{"compound": "O4PW", "space_group": "Amm2", "method": "HSE12s", "volume [Å³ per atom]": 15}